DFT results

tetragonal strontium gold fluoride SrAuF4 (I4/mcm) was studied in DFT (r2SCAN), where its m_e* along c equals 32 mₑ.
gamma-tristrontium tungstate was studied in hybrid DFT (HSE06), where its calculated energy gap equals 4.57 eV.
trigonal PuICl (P3m1) was studied in r2SCAN+rVV10, where its reflectance at 450 nm equals 11 %, its reflectance at 550 nm equals 10 %, its reflectance at 633 nm equals 12 % and its reflectance at 650 nm equals 13 %.
tetragonal cesium cadmium chromium chloride Cs2CdCrCl6 (I4/mmm) was studied in r2SCAN+U+rVV10, where its energy separation between the spin-up and spin-down valence band maxima equals 2.24 eV and its energy separation between the spin-up and spin-down conduction band minima equals 1.20 eV.
Within r2SCAN + SOC, SnTeS4 (C2/m) is found to have a spin-splitting energy ΔE (VB) of 0.00 meV, a spin-splitting parameter α of the valence band of 0.00 eV Å, a CB spin splitting of 0.00 meV and a CB spin-splitting coefficient α of 0.00 eV Å.
Within DFT (r2SCAN), monoclinic lanthanum rhodium germanide La4RhGe (C2/c) is found to have a bare intraband plasma frequency ħω_p of 2.22 eV, a smallest principal value of unscreened ħω_p of 1.85 eV, a position of the lowest plasmon resonance of 9.76 eV, a negative of the ratio of the real to the imaginary part of the permittivity at 633 nm of 0.02, a solar absorptance of an opaque sample of 42 % and a visible light transmission (VLT) through a 10 nm film of 23 %.
Within DFT (r2SCAN), orthorhombic palladium(IV) fluoride (PdF4) (Fdd2) is found to have a Pd 4d orbital occupancy per atom of 7.6, a centre of gravity of the occupied Pd 4d states with respect to the top of the valence band of -3.75 eV, a F 2p orbital occupancy per atom of 5.4 and a centre of gravity of the occupied F 2p states with respect to the top of the valence band of -3.06 eV.
Within DFT (r2SCAN), tetragonal TaRh5Ga4 intermetallic (P4/mmm) is found to have a Ta 5d orbital occupancy per atom of 3.8, a barycentre of the filled part of the Ta 5d band referenced to the Fermi energy of -2.62 eV, a Rh 4d orbital occupancy per atom of 8.4, a barycentre of the filled part of the Rh 4d band referenced to the Fermi energy of -3.20 eV, a Ga 4s orbital occupancy per atom of 1.0 and a barycentre of the filled part of the Ga 4s band referenced to the Fermi energy of -8.25 eV.
orthorhombic Mg6AuGa5 intermetallic (Cmmm) was studied in DFT (r2SCAN), where its density of states at the Fermi energy including spin-orbit interaction equals 0.30 per eV per atom.
HoGa (Cmcm) was studied in DFT (r2SCAN), where its average net Bader charge per Ho atom equals 1.45 e and its average net Bader charge per Ga atom equals -1.45 e.
Within DFT (r2SCAN), orthorhombic rubidium fluoride RbF3 (P212121) is found to have a hole eff. mass (b direction) of 11 mₑ.
RbMgRuBr6 (P312) was studied in r2SCAN+rVV10, where its magnetic polarization J equals 0.040 T.
tetragonal Sr2IrCu3Sn4 intermetallic (P-4m2) was studied in DFT (r2SCAN), where its average Bader volume of Sr equals 19.3 Å3, its average Bader volume of Ir equals 26.6 Å3, its average Bader volume of Cu equals 18.2 Å3 and its average Bader volume of Sn equals 25.6 Å3.
Within DFT (r2SCAN), hexagonal calcium platinum phosphide CaPtP (P-6m2) is found to have a volume-normalised absorption cross-section of a small spherical particle in water over 400–700 nm of 25 μm²/μm³ and a volume-normalised absorption cross-section of a small spherical particle in water over 700–1350 nm of 3.6 μm²/μm³.
Within r2SCAN+rVV10, orthorhombic silver copper scandium selenide AgCuScSe3 (Cmcm) is found to have an average interband dielectric loss factor ε″ over the 800–2500 nm band of 9.9.
Within DFT (r2SCAN), rhombohedral SrLaON (R3m) is found to have a ΔE_f of -2.23 eV/atom.
Within r2SCAN+U, Li2BiPuO6 (R-3) is found to have a ΔE_f of -2.06 eV/atom.
Within r2SCAN+U, triclinic KFe(NO3)(PO4) (P-1) is found to have a principal component of the electric field gradient at the potassium site of 1.45 ×10²¹ V/m², a quadrupole asymmetry parameter for potassium of 0.92, a magnitude of the K quadrupole coupling constant of 2.12 MHz, a frequency of the uppermost K NQR line of 1.20 MHz, a principal component of the electric field gradient at the iron site of -5.21 ×10²¹ V/m² and a quadrupole asymmetry parameter for iron of 0.87.
tetragonal Mg2AuBi intermetallic (P4/mmm) was studied in DFT (r2SCAN), where its ΔE_f equals -0.34 eV/atom.
Ti10CoSnSb4 (I422) was studied in DFT (r2SCAN), where its bulk modulus B equals 126 GPa.
The Mössbauer signal from 237Np nuclei in tetragonal rubidium neptunium fluoride Rb2NpF8 (I4/mmm) was studied in DFT (r2SCAN), where its Np isomer shift δ (vs. NpAl2) equals -59 mm/s.
ScHf5N5 (C2/m) was studied in DFT (r2SCAN), where its ε_2^inter(0.5 eV) equals 55, its ε_2^inter(0.75 eV) equals 37, its ε_2^inter(1 eV) equals 27, its ε_2^inter(1.25 eV) equals 30, its ε_2^inter(1.5 eV) equals 24 and its ε_2^inter(2 eV) equals 15.
Within r2SCAN+rVV10 shifted to the HSE06 gap, C12H17NO3S (P-1) is found to have a RI (long-wavelength limit) of 1.68, an electronic dielectric constant of 2.82, a real part of the complex refractive index at 589 nm of 1.71, a static electronic birefringence of 0.219, a double refraction for 589 nm light of 0.241 and an Abbe number (ν_d) of 35.
monoclinic tin iridium telluride SnIr3Te5 (P2/m) was studied in hybrid DFT (HSE06), where its calculated energy gap equals 0.00 eV.
orthorhombic La2Mg4RhCu intermetallic (Amm2) was studied in DFT (r2SCAN), where its calculated energy gap equals 0.00 eV.
Within r2SCAN+rVV10 shifted to the HSE06 gap, Cs2Pa2S5 (Cmce) is found to have a calculated energy difference ΔE (absorption onset minus band gap) of 0.00 eV, a threshold energy for direct absorption of 10 per micrometer of 0.75 eV, a direct absorption coefficient at 589 nm of 3.7 per μm and an ideal solar conversion efficiency of a 0.5 micron thick PV cell without phonon-assisted absorption of 24.3 %.
monoclinic actinium zinc rhodium oxide Ac2ZnRhO6 (P21/c) was studied in hybrid DFT (HSE06), where its calculated energy gap equals 1.58 eV.
trigonal BiGeSbO6 (P-31c) was studied in DFT (r2SCAN), where its electron effective mass equals 0.44 mₑ.
Within r2SCAN shifted to the HSE06 gap, CaFeB14 (Imma) is found to have a RI (long-wavelength limit) of 3.32, an electronic dielectric constant of 11.0, a real part of the complex refractive index at 589 nm of 4.09, a static electronic birefringence of 0.161, a double refraction for 589 nm light of 0.837 and a threshold energy for direct absorption of 1 per micrometer of 1.74 eV.
orthorhombic YZr2Pb intermetallic (Cmcm) was studied in DFT (r2SCAN), where its ε_2^inter(3 eV) equals 14 and its ε_2^inter(5 eV) equals 10.
Within DFT (r2SCAN), orthorhombic cesium silver cadmium oxide CsAgCdO2 (Cmme) is found to have a Cs 5p orbital occupancy per atom of 5.9, a centre of gravity of the occupied Cs 5p states with respect to the top of the valence band of -8.31 eV, an Ag 4d orbital occupancy per atom of 9.7, a centre of gravity of the occupied Ag 4d states with respect to the top of the valence band of -3.52 eV, a Cd 4d orbital occupancy per atom of 9.9 and a centre of gravity of the occupied Cd 4d states with respect to the top of the valence band of -7.35 eV.
Within DFT (r2SCAN), orthorhombic yttrium palladium silicide Y3Pd2Si3 (Cmcm) is found to have a bulk modulus B of 103 GPa.